Calculated properties

## magnesium molybdenum boride MgMoB4 in #71
r²SCAN results
ε″ (interband, 0.5 eV): 69
ε″ (interband, 0.75 eV): 47
ε″ (interband, 1 eV): 32
ε″ (interband, 1.25 eV): 24
ε″ (interband, 1.5 eV): 15
ε″ (interband, 2 eV): 11

## C11H13NO3 in #2
r²SCAN+rVV10 results
ΔEf: -0.3 eV atom⁻¹

## Ca-Rh-Ga compound CaRh3Ga2 in #191
r²SCAN results
ε″ (interband, 3 eV): 7.0
ε″ (interband, 5 eV): 5.8

## O7P2Rb2Sr in #15
r²SCAN results
average electron effective mass: 0.49 m₀

## potassium neodymium telluride KNd3Te8 in #14
r²SCAN+rVV10 results
energy offset between the first and second valence bands: 0.00 eV

## Mg-Pd-Au compound Mg3Pd4Au in #47
r²SCAN results
stiffness coefficient c11: 144 GPa
stiffness coefficient c12: 112 GPa
stiffness coefficient c13: 105 GPa
stiffness coefficient c22: 182 GPa
stiffness coefficient c23: 81.2 GPa
stiffness coefficient c33: 175 GPa

## Ti3IrN in Imma
r²SCAN results
orbital-resolved DOS at EF for Ti 3d (eV⁻¹ per Ti atom): 0.45
orbital-resolved DOS at EF for Ir 5d (eV⁻¹ per Ir atom): 0.16
orbital-resolved DOS at EF for N 2p (eV⁻¹ per N atom): 0.029

## barium indium oxide Ba6In2O in #225
r²SCAN results
saturation magnetisation μ_0M_s: 0.015 T
Fermi-level spin polarization: 34 %